DFT results

compound, symmetry, system, theory, remark, VBM depth below vacuum [eV], measured
tetragonal zinc telluride(100) surface, #136, 7.4 Å thick, r2SCAN meta-GGA, -, 5.35, ZnTe (F-43m): ionisation energy 5.79 eV
GaNbO4, Pnc2, "(010) surface, 9.3 Å film", TASK, -, 9.12, -
rhombohedral ordered In0.6Al0.4P0.8Sb0.2(11-20) surface, #160, 6.2 Å thick, HSE06 hybrid DFT, -, 5.53, -
hexagonal ordered InSe0.5S0.5, #186, "freestanding sheet, 1-layer slab", DFT-LDA, doubtful, 6.40, -
monoclinic ordered In0.8Ga0.2As0.6Sb0.4(010) surface, #8, 6.6 Å thick, HSE06 hybrid DFT, -, 5.12, -
Sr2Sn, -, "film with its surfaces parallel to the (001) planes, t ≈ 10 Å, outermost Sr atoms replaced with Ca", DFT (PBEsol), -, 2.90, -
rhombohedral Na4AgCl5(11-20) surface, #166, 4.0 Å thick, BLYP, -, 5.32, -
rhombohedral lead hafnium oxide(11-20) surface, #148, 5.6 Å thick, rev-vdW-DF2, -, 5.63, -
orthorhombic lutetium sesquitelluride(100) surface, #70, 8.4 Å thick, r2SCAN meta-GGA, -, 5.21, -
AgInSe2, Pna21, "(010) surface, 4.3 Å film", HSE06 hybrid DFT, -, 6.18, -
LiSnBr3, R3c, "(11-20) surface, 7.2 Å film", DFT (PBEsol), -, 6.20, -
rhombohedral CaLaAsSe(11-20) surface, #160, 10.7 Å thick, DFT (PBEsol), -, 3.69, -